Ba2 Bi2 O5 (P2_1/c, No. 14) / HSE06+D3 / theoretical minimum direct band gap: 2.98 eV / theoretical SOC-corrected band gap: 2.77 eV / calculated density: 8.00 g/cm³ / decomposition energy ΔE_d (compound minus competing phases): -36 meV per atom
pyrochlore scandium pyrogermanate / r2SCAN meta-GGA / theoretical minimum direct band gap: 4.34 eV
Bi3In5Se12 (Ia-3d) / HSEsol / theoretical minimum direct band gap: 1.92 eV / theoretical SOC-corrected band gap: 1.44 eV / calculated density: 6.54 g/cm³ / decomposition energy ΔE_d (compound minus competing phases): 86 meV per atom
P3 Sr1 (C2/m, No. 12) / HSE06 hybrid DFT / theoretical minimum direct band gap: 0.96 eV / theoretical SOC-corrected band gap: 0.96 eV
Ba1 O11 Ta4 (P6_322, No. 182) / HSE06 hybrid DFT / theoretical minimum direct band gap: 5.13 eV / theoretical SOC-corrected band gap: 4.79 eV
iron diboride (FeB2) (Pnma, No. 62) / HSE06 hybrid DFT / theoretical minimum direct band gap: 1.40 eV
Cu1 Li3 O3 (P4_2/mnm, No. 136) / HSE06 hybrid DFT / theoretical minimum direct band gap: 3.09 eV
VBO4 (I-4) / HSE06 hybrid DFT / theoretical minimum direct band gap: 4.63 eV / calculated density: 2.38 g/cm³ / decomposition energy ΔE_d (compound minus competing phases): -8 meV per atom
CuAl5S8 (F-43m) / HSE06 hybrid DFT / theoretical minimum direct band gap: 2.51 eV
Be3 Se4 Zn1 (P-43m, No. 215) / HSE06 hybrid DFT / theoretical minimum direct band gap: 3.56 eV / theoretical SOC-corrected band gap: 3.41 eV
Ag1 Ga1 Hg2 Te4 (I-42m, No. 121) / HSE06 hybrid DFT / theoretical minimum direct band gap: 0.55 eV / theoretical SOC-corrected band gap: 0.27 eV / calculated density: 6.84 g/cm³ / decomposition energy ΔE_d (compound minus competing phases): 3 meV per atom
indium tantalate (InTaO4) (Cmmm, No. 65) / HSE06 hybrid DFT / theoretical minimum direct band gap: 4.14 eV
As2 Ba1 O8 Sn1 (C2/m, No. 12) / HSE06 hybrid DFT / theoretical minimum direct band gap: 5.00 eV / theoretical SOC-corrected band gap: 4.87 eV / calculated density: 4.78 g/cm³ / decomposition energy ΔE_d (compound minus competing phases): -26 meV per atom
Sr3Ga2O6 (R-3m) / HSE06 hybrid DFT / theoretical minimum direct band gap: 4.47 eV / theoretical SOC-corrected band gap: 4.43 eV / calculated density: 4.63 g/cm³ / decomposition energy ΔE_d (compound minus competing phases): 55 meV per atom
Al1 As3 Ga2 (I-4m2, No. 119) / HSE06 hybrid DFT / theoretical minimum direct band gap: 1.82 eV / theoretical SOC-corrected band gap: 1.71 eV
Cs2ZrTe3O12 (R-3m) / HSE06 hybrid DFT / theoretical minimum direct band gap: 4.06 eV
Na2MnF8 (Pnma) / HSE06 hybrid DFT / theoretical minimum direct band gap: 2.12 eV
Cd2As2O7 (C2/c) / HSE06 hybrid DFT / theoretical minimum direct band gap: 3.95 eV / theoretical SOC-corrected band gap: 3.70 eV
monoclinic As2Se3 (P21/c) / HSE06 hybrid DFT / theoretical minimum direct band gap: 2.25 eV / theoretical SOC-corrected band gap: 1.98 eV [experimental value: optical gap = 2.0 eV (monoclinic, single crystal, 10 K, direct-transition fit to absorption edge); As2Se3 (phase not stated): smallest direct gap = 2.0 eV (single crystal, 300 K, optical absorption)]
O6 Sn5 (P2_1/c, No. 14) / HSE06 hybrid DFT / theoretical minimum direct band gap: 2.16 eV / theoretical SOC-corrected band gap: 1.74 eV
Lu4 O12 Ti3 (P-1, No. 2) / HSE06 hybrid DFT / theoretical minimum direct band gap: 4.42 eV / theoretical SOC-corrected band gap: 4.34 eV
cesium tetratitanate (Cs2Ti4O9) (C2/m, No. 12) / HSE06 hybrid DFT / theoretical minimum direct band gap: 4.90 eV / theoretical SOC-corrected band gap: 4.85 eV / calculated density: 4.41 g/cm³ / decomposition energy ΔE_d (compound minus competing phases): -18 meV per atom
Ag2 Ge1 Te4 Zn1 (I-4, No. 82) / HSE06 hybrid DFT / theoretical minimum direct band gap: 0.90 eV / theoretical SOC-corrected band gap: 0.67 eV
ordered Mg0.25Cd0.25Zn0.5Te (I-42m, No. 121) / HSE06 hybrid DFT / theoretical minimum direct band gap: 2.18 eV / theoretical SOC-corrected band gap: 1.88 eV
S12A7 (Sr12Al14O33) (P1, No. 1) / HSE06 hybrid DFT / theoretical minimum direct band gap: 4.03 eV
B2 O6 Rb1 Ta1 (Pmn2_1, No. 31) / HSE06+D3 / theoretical minimum direct band gap: 5.52 eV / theoretical SOC-corrected band gap: 5.19 eV / calculated density: 4.67 g/cm³ / decomposition energy ΔE_d (compound minus competing phases): 12 meV per atom
neodymium aluminate perovskite (R-3c, No. 167) / HSE06 hybrid DFT (remark: 4f levels left out) / theoretical minimum direct band gap: 5.80 eV / theoretical SOC-corrected band gap: 5.72 eV
PbZr2TiO8 (P2) / HSE06 hybrid DFT / theoretical minimum direct band gap: 3.51 eV
ZnGa4P4S (R3m) / HSE06 hybrid DFT / theoretical minimum direct band gap: 2.38 eV / theoretical SOC-corrected band gap: 2.22 eV
Gd1 Na1 Se2 (R-3m, No. 166) / HSE06 hybrid DFT / theoretical minimum direct band gap: 2.71 eV / theoretical SOC-corrected band gap: 2.58 eV
Mg1 O4 Ru1 (P2/c, No. 13) / HSE06 hybrid DFT / theoretical minimum direct band gap: 1.44 eV / theoretical SOC-corrected band gap: 1.40 eV
Cu2ZnSnTe2S2 (C2) / HSE06 hybrid DFT / theoretical minimum direct band gap: 0.84 eV / theoretical SOC-corrected band gap: 0.73 eV